First-principles data

r²SCAN predicts that orthorhombic ordered W$_{0.75}$Mo$_{0.25}$ in Immm, orthorhombic has an electrons per atom (filled shells, W 5d) of 4.9, a band centre from the Fermi level (filled shells, W 5d) of -3.20 eV, an electrons per atom (filled shells, Mo 4d) of 5.2 and a band centre from the Fermi level (filled shells, Mo 4d) of -3.15 eV.